DFT (r2SCAN) run on lithium cadmium aluminum phosphide (LiCdAlP2) [I2_12_12_1, no. 24] finished: volume = 19.4 Å³ per atom
DFT (r2SCAN) run on ThLa3O6I [Cmcm, no. 63] finished: mean surface energy of the equilibrium shape = 0.46 J/m², share of the equilibrium shape on its main form of face = 60 %, flatness of the equilibrium shape = 1.48, elongation of the equilibrium shape = 1.62, sphericity of the equilibrium shape = 0.80, formation energy of a 5 nm particle = -3.521 eV per atom
r²SCAN+rVV10 run on copper magnesium nitride (CuMg2N2) [I4/mmm, no. 139] finished: formation energy = -0.51 eV per atom
DFT (r2SCAN) run on BaRu2Ga5 [C2/m] finished: net magnetic moment = 0.00 μB per atom
r²SCAN+rVV10 run on ordered RhIn0.5Ga0.5 [P4/mmm, no. 123] finished: net magnetic moment = 0.00 μB per atom
r²SCAN+rVV10 run on Cd6Si2As5I5 [C2, no. 5] finished: formation energy = -0.39 eV per atom
DFT (r2SCAN) run on Ca2SrGeS4 [Pm, no. 6] finished: bulk modulus = 50 GPa
DFT (r2SCAN) run on Y-Fe-Al compound YFe11Al [P4/nmm, no. 129] finished: bulk modulus = 119 GPa
DFT (r2SCAN) run on Al11Zn10Cu2Pd24Ta [P-3m1, no. 164], slab: large finished: adsorption energy of H by r2SCAN = -0.45 eV, adsorption energy of N by r2SCAN = -1.48 eV, adsorption energy of H less that of N by r2SCAN = 1.03 eV
DFT (r2SCAN) run on YHf2Re6 [P63/mmc] finished: shear modulus = 67 GPa, Young's modulus = 184 GPa
r²SCAN, of the electrons alone, at long wavelengths run on Sr2La2O5 [R-3m] finished: refractive index = 1.994, birefringence = 0.058
DFT (r2SCAN) run on La-Ir compound La3Ir4 [R-3, no. 148] finished: volume = 23.0 Å³ per atom
hybrid DFT (HSE06) run on Zn3Cu2SiS6 [P31m, no. 157] finished: volume = 19.0 Å³ per atom
r²SCANh run on Bi4Ge5HO17B [P1, no. 1] finished: volume = 14.7 Å³ per atom
DFT (r2SCAN) run on CsCl-type GaRu, (1 1 0) slab finished: surface energy = 1.89 J/m²
r²SCAN+U run on VBO4 [I-4, no. 82] finished: volume = 13.9 Å³ per atom